{"compound": "*SiCl2CH3 → *CH3 + *SiCl2 on the Si-terminated (10-12) facet of NbSi2", "method": "RPBE//rev-vdW-DF2", "remark": "not checked against measurements", "reaction energy (each species adsorbed separately) [eV]": -0.04}
{"compound": "β-Si3N4(0001) with 6.0 NH2 and 6.0 NH per nm²", "system": "gain peak (mostly the bend of NH bonded to two Si) in the infrared difference spectrum (after less before, reacting groups only, field normal to the surface, 20 cm-1 line width) of the step N-H* + Hf(NEtMe)4 → N-Hf(NEtMe)3* + HNEtMe, 1.5 nm² cell", "method": "r2SCAN+rVV10", "remark": "not checked against measurements; the product may have lower forms", "infrared intensity gained (per cell, as that of one line of the same height) [km/mol]": 27}
{"compound": "gaseous NiCpH⁺", "system": "doublet, rearranged, cation of: (cyclopentadienyl)hydridonickel", "method": "ωB97X-D3(BJ)", "shortest Ni-C distance [Å]": 2.110, "shortest Ni-H distance [Å]": 2.718}
{"compound": "zinc blende gallium(III) arsenide", "space_group": "No. 216", "system": "boron–oxygen complex (B_Ga–O_As), q = +1", "method": "DFT (r2SCAN)", "remark": "such values missed their lab check, which had only other elements; one k-point can split like atoms by about 0.3 eV", "initial-state Ga 2p binding-energy shift from the perfect crystal (one atom 2.3 Å from the defect's centre) [eV]": 0.67, "initial-state Ga 2p binding-energy shift from the perfect crystal (mean over 2 atoms 3.6 Å from the defect's centre) [eV]": 0.88, "initial-state Ga 2p binding-energy shift from the perfect crystal (mean over 2 atoms 3.9 Å from the defect's centre) [eV]": 0.05, "initial-state Ga 2p binding-energy shift from the perfect crystal (mean over 2 atoms 4.2 Å from the defect's centre) [eV]": 0.33}
{"compound": "a shorted capacitor of polar (Pca21) Hf0.5Zr0.5O2 (111) between Rh(111) electrodes", "system": "8 cation planes thick, ordered alloy, fcc Rh strained to fit the film, abrupt single-domain model, polarization counted from cubic fluorite", "method": "PBEsol with a finer k-mesh on r2SCAN+rVV10 geometries", "remark": "the same calculation in HSE06 missed its lab check", "electron barrier (interface that the polarization points away from) [eV]": 1.80, "electron barrier (interface that the polarization points toward) [eV]": 1.90, "hole barrier (interface that the polarization points away from) [eV]": 2.22, "hole barrier (interface that the polarization points toward) [eV]": 2.12}
{"compound": "amorphous In-Ga-Zn oxide (In:Ga:Zn = 3:1:1)", "system": "O atom (bonded to 4 In; 3.53 Å from the defect) at interstitial H (charge +1; as a hydroxyl; nearest metals In at 2.6 Å, In at 2.7 Å, Zn at 2.9 Å, In at 2.9 Å and In at 3.1 Å)", "method": "HSE06 on r2SCAN geometries", "remark": "such values missed their lab check; a learned potential made the glass; the sign means little, as η is near 1", "quadrupole coupling C_Q of ¹⁷O [MHz]": -2.61}
{"compound": "hydrogenated a-Si containing 10 atomic percent hydrogen (represented by H12Si108)", "system": "reaction Si-H + H2O → Si-OH + H2 of one molecule with one Si-H bond, 3 typical bonds, averaged", "method": "r2SCAN on r2SCAN+rVV10 geometries", "remark": "barely checked against measurements; a learned potential made the glass; some cells of the glass have a lower form; probably about 0.2 eV too low, to judge by coupled cluster on molecules", "transition-state energy (relative to the free gas and the empty glass) [eV]": 1.67}
{"compound": "4H-silicon carbide", "space_group": "No. 186", "system": "rhodium incorporated on the silicon sublattice (Rh_Si), hexagonal Si site, spin moment 0 μB in charge state +1 and 1 μB in charge state 0", "method": "HISS", "remark": "such values missed their lab check", "emission width at 0 K (electron capture at charge +1) [eV]": 0.40, "emission width at 0 K (hole capture at charge 0) [eV]": 0.39}